compound & case & method & remark & result \\
\hline
surface reaction SiFI* → SiI* + F* on the Si-terminated IrSi(011) surface (axes b < a < c) & - & RPBE//rev-vdW-DF2 & - & ETS − EIS, with the adsorbed reactant as initial state 0.50 eV \\
surface reaction CH₂CO_ads → CH₂_ads + CO_ads over Mo(110) & - & RPBE//rev-vdW-DF2 & - & ETS − EIS, with the adsorbed reactant as initial state 0.66 eV; apparent activation barrier, referenced to the gas-phase reactant -1.19 eV \\
SiH₃SiH₂_ads → SiH₃_ads + SiH₂_ads on the Co/Si-terminated (100) face of CoSi (areal density of preadsorbed Si = 12.8 nm⁻²) & 1.17 nm² cell & RPBE//rev-vdW-DF2 & - & ETS − EIS, with the adsorbed reactant as initial state 1.11 eV; transition-state energy relative to the separately adsorbed products 1.34 eV; transition-state destabilisation relative to the clean surface, both energies referenced to the gas (positive = less stable) 2.16 eV \\
dissociation of adsorbed cyclo[CCCH₂CH₂CHCHCH₂CH] into cyclo[CCCH₂CHCHCHCH₂CH]* and H* on Rh(211) & - & RPBE//rev-vdW-DF2 & - & ETS − EIS, with the adsorbed reactant as initial state 0.76 eV \\
CCCC* dissociation into CCC* and C* on the Ni/Si-terminated NiSi(111) surface & - & r2SCAN+rVV10//rev-vdW-DF2 & the same calculation in rev-vdW-DF2 missed its lab check; the saddle has no imaginary mode on a rigid slab; the surface itself rearranges; the barrier may be too low, as DFT didn't follow the whole path; the barrier may be far too high, as the path may not begin at the reactant's lowest pose & ETS − EIS, with the adsorbed reactant as initial state 1.61 eV \\
dissociation of adsorbed cyclo[C(CCH)CHCH(O)CHCH] into cyclo[C(CC)CHCH(O)CHCH]* and H* on Ru(101̄1) & - & RPBE//rev-vdW-DF2 & - & ETS − EIS, with the adsorbed reactant as initial state 0.82 eV \\
the reaction CO2* → CO* + O* on Al/Ni-terminated NiAl(110) precovered with 4.3 CO per nm² & 0.94 nm² cell & optB88-vdW//rev-vdW-DF2 & the same calculation in rev-vdW-DF2 missed its lab check on clean surfaces' barriers; the saddle is mainly another motion than the bond's breaking & ETS − EIS, with the adsorbed reactant as initial state 0.49 eV; transition-state energy relative to the separately adsorbed products 1.46 eV; transition-state destabilisation relative to the clean surface, both energies referenced to the gas (positive = less stable) -0.20 eV \\
reaction W((CH3)3CN)2(N(CH3)2)2* → W((CH3)3CN)2(N(CH3)2)* + N(CH3)2* on Si-terminated tetragonal WSi2(112) & - & RPBE//rev-vdW-DF2 & - & ETS − EIS, with the adsorbed reactant as initial state 0.60 eV; apparent activation barrier, referenced to the gas-phase reactant 0.52 eV \\